Calculated properties

With rVV10, we obtain for LiO8 in F222 a density of states within about 0.2 eV of the Fermi level of 0.296 states/eV per atom.
Calculations on TiGaSi in Cmcm (at 6 GPa) with HSE06 yield a density of states within about 0.2 eV of the Fermi level of 0.323 states/eV per atom.
Calculations on Ir5Cd in P4/mmm with MS2 yield a density of states within about 0.2 eV of the Fermi level of 0.919 states/eV per atom.
Calculations on PtAg3 in Pm-3m (pressurized to 2 GPa) with r2SCAN (remark: doubtful) yield a density of states within about 0.2 eV of the Fermi level of 0.254 states/eV per atom.
With BEEF-vdW, we obtain for SrYAu2Ga2 in P-3m1 a density of states within about 0.2 eV of the Fermi level of 0.533 states/eV per atom.
With vdW-DF-cx, we obtain for Sc4PTe4 in C2/m a density of states within about 0.2 eV of the Fermi level of 0.360 states/eV per atom.
With optB88-vdW, we obtain for LuIr in P63/mmc a density of states within about 0.2 eV of the Fermi level of 0.952 states/eV per atom, a mean Fermi velocity of 3.458 10⁵ m/s, a shear modulus (Hill average) of 42.32 GPa, a Young's modulus (Hill average) of 114.0 GPa, an elastic constant C11 of 158.7 GPa and an elastic constant C12 of 80.75 GPa.
Calculations on HfZn5 in Cmmm with r2SCAN yield a density of states within about 0.2 eV of the Fermi level of 0.325 states/eV per atom.
Calculations on TiTa2Cr in P4/mmm with HSE06 yield a density of states within about 0.2 eV of the Fermi level of 0.990 states/eV per atom and a mean Fermi velocity of 3.965 10⁵ m/s.
With LDA+SOC, we obtain for ordered PtS1.5Te0.5 in P3m1 a density of states within about 0.2 eV of the Fermi level of 0.226 states/eV per atom.
With HISS, we obtain for La2TiNbGe2 in P-4m2 ((001) biaxial strain, ε = +1%) a density of states within about 0.2 eV of the Fermi level of 0.512 states/eV per atom, an energy relative to the unstrained cell of 2.843 meV/atom and a mean in-plane stress, positive in tension of 1.723 GPa.
With HSE06, we obtain for PtRhCu2 in Cmmm a density of states within about 0.2 eV of the Fermi level of 0.762 states/eV per atom and a mean Fermi velocity of 4.348 10⁵ m/s.
Calculations on CaAgZn2 in R-3m with HISS+SOC yield a density of states within about 0.2 eV of the Fermi level of 0.339 states/eV per atom and a mean Fermi velocity of 10.46 10⁵ m/s.
Calculations on NbW2Mo5 in I4/mmm with HISS yield a density of states within about 0.2 eV of the Fermi level of 0.386 states/eV per atom.
Calculations on WC-type ZrSe with HISS yield a density of states within about 0.2 eV of the Fermi level of 0.059 states/eV per atom.
Calculations on ScMnNiPt in F-43m with MS2 yield a density of states within about 0.2 eV of the Fermi level of 0.701 states/eV per atom, a mean Fermi velocity of 4.602 10⁵ m/s, a spin polarisation near the Fermi level of -26.60 % and a largest spin moment on one atom of 4.035 μB.
Calculations on Ag2CuAl3 in Cmmm (on the lattice of Ru2CuAl3) with LDA yield a density of states within about 0.2 eV of the Fermi level of 0.291 states/eV per atom.
With HSE06, we obtain for Ba2Hg in I4/mmm a density of states within about 0.2 eV of the Fermi level of 0.920 states/eV per atom and a mean Fermi velocity of 4.589 10⁵ m/s.
With HSEsol, we obtain for HfNi2Si2 in I4/mmm (pressurized to 15 GPa) a density of states within about 0.2 eV of the Fermi level of 0.329 states/eV per atom.
With HSE06, we obtain for Zr3C2 in C2/m (on the lattice of Ti3C2) a density of states within about 0.2 eV of the Fermi level of 0.304 states/eV per atom.
Calculations on Zn2BiS in R-3m with AM05+SOC yield a density of states within about 0.2 eV of the Fermi level of 0.254 states/eV per atom.
Calculations on PdTe2 in P-3m1 (+1% uniaxial strain along [11-20]) with rSCAN yield a density of states within about 0.2 eV of the Fermi level of 0.462 states/eV per atom and a mean Fermi velocity of 6.481 10⁵ m/s.
With PBEsol, we obtain for YScPtPd in F-43m a density of states within about 0.2 eV of the Fermi level of 0.630 states/eV per atom, a mean Fermi velocity of 5.860 10⁵ m/s, a shear modulus (Hill average) of 29.93 GPa, a Young's modulus (Hill average) of 83.01 GPa, an elastic constant C11 of 166.7 GPa and an elastic constant C12 of 100.3 GPa.
Calculations on LuRuZn2 in I4/mmm with HSE06 yield a density of states within about 0.2 eV of the Fermi level of 0.289 states/eV per atom and a mean Fermi velocity of 7.713 10⁵ m/s.